Compound  Symmetry  Case  Functional  Remark  Energy of substitution [eV]
Zn₂SSe  Pmm2  substitutional P impurity at the S site (site 1 of 3), 1 out of 6  LDA  doubtful: it includes the strain energy of another functional's geometry  2.62